amorphous InGaZnO4 quenched at 270 K/ps, In atom (bonded to 6 O at 2.12 to 2.35 Å), non-defective cell, melt-quench realization 3; r2SCAN with semicore states (remark: such values missed their lab check, which had only other elements; a learned potential made the glass; the sign means little, as η is near 1); quadrupole coupling C_Q of ¹¹⁵In 175 MHz